Simulation summary

AgIn3 (P-3m1) | r2SCAN | density of states within about 0.2 eV of the Fermi level 0.430 states/eV per atom | mean Fermi velocity 10.92 10⁵ m/s
Zr3NbN4 (Pm-3m), on the lattice of Ti3NbN4 | r2SCAN | density of states within about 0.2 eV of the Fermi level 0.320 states/eV per atom
V2C (P-3m1) | optB88-vdW | density of states within about 0.2 eV of the Fermi level 0.501 states/eV per atom
NaCl-type LaTe | PBE+D3(BJ) | density of states within about 0.2 eV of the Fermi level 0.682 states/eV per atom | mean Fermi velocity 6.524 10⁵ m/s
TiAl (P2/m) | r2SCAN | density of states within about 0.2 eV of the Fermi level 0.646 states/eV per atom
B2 IrAl, -1% biaxial strain in the (001) plane | r2SCAN | density of states within about 0.2 eV of the Fermi level 0.253 states/eV per atom | Drude plasma energy (mean over directions) 4.370 eV | Drude plasma energy (in the basal plane) 4.184 eV | Drude plasma energy (along c) 4.721 eV | resistivity times mean free path, ρλ (mean over directions) 22.74 10⁻¹⁶ Ω m² | resistivity times mean free path, ρλ (in the basal plane) 27.47 10⁻¹⁶ Ω m²
PtAg (R-3m), on the lattice of PtCu | r2SCAN+rVV10 | density of states within about 0.2 eV of the Fermi level 0.335 states/eV per atom | mean Fermi velocity 9.240 10⁵ m/s
zinc blende SnGe | r2SCAN | density of states within about 0.2 eV of the Fermi level 0.015 states/eV per atom
hcp Mg (P63/mmc) | PBEsol | density of states within about 0.2 eV of the Fermi level 0.428 states/eV per atom | shear modulus (Hill average) 20.06 GPa | Young's modulus (Hill average) 51.05 GPa | elastic constant C11 64.60 GPa | elastic constant C12 26.07 GPa | elastic constant C13 21.42 GPa; vs lab value: shear modulus 16.7 GPa (hcp, single crystal, minimum over crystal directions), Young's modulus 44.7 GPa (hexagonal, 298 K), C11 59.5 GPa (hcp), C12 24.9 GPa (single crystal), C13 21.7 GPa
AgAuSn (R3m), on the lattice of AgInSn | PBEsol | density of states within about 0.2 eV of the Fermi level 0.332 states/eV per atom | mean Fermi velocity 8.574 10⁵ m/s
CuAl2 (Fm-3m), on the lattice of AuAl2 | r2SCAN | density of states within about 0.2 eV of the Fermi level 0.296 states/eV per atom | mean Fermi velocity 11.40 10⁵ m/s | Drude plasma energy (mean over directions) 7.754 eV | resistivity times mean free path, ρλ (mean over directions) 10.05 10⁻¹⁶ Ω m²
fcc Pt | PBE | density of states within about 0.2 eV of the Fermi level 1.866 states/eV per atom | mean Fermi velocity 4.148 10⁵ m/s | shear modulus (Hill average) 60.11 GPa | Young's modulus (Hill average) 167.1 GPa | elastic constant C11 316.3 GPa | elastic constant C12 221.8 GPa; vs lab value: shear modulus 61 GPa (polycrystal, 291 K, pure, cast), Young's modulus 172 GPa (293 K), C11 346.7 GPa (single crystal, 300 K), C12 251 GPa (cubic, single crystal, 298 K)
Mg2Cd (Fm-3m) | PBEsol | density of states within about 0.2 eV of the Fermi level 0.489 states/eV per atom | mean Fermi velocity 9.425 10⁵ m/s | Drude plasma energy (mean over directions) 7.168 eV | resistivity times mean free path, ρλ (mean over directions) 9.977 10⁻¹⁶ Ω m²
HfVMoC2 (R3m) | LDA | density of states within about 0.2 eV of the Fermi level 0.319 states/eV per atom
NbSiC2 (P-4m2) | LDA | density of states within about 0.2 eV of the Fermi level 0.617 states/eV per atom | mean Fermi velocity 3.557 10⁵ m/s | shear modulus (Hill average) 49.73 GPa | Young's modulus (Hill average) 138.1 GPa | elastic constant C11 357.0 GPa | elastic constant C12 91.24 GPa
NbTaN2 (P-3m1), on the lattice of HfTaN2 | AM05 | density of states within about 0.2 eV of the Fermi level 0.345 states/eV per atom | mean Fermi velocity 3.917 10⁵ m/s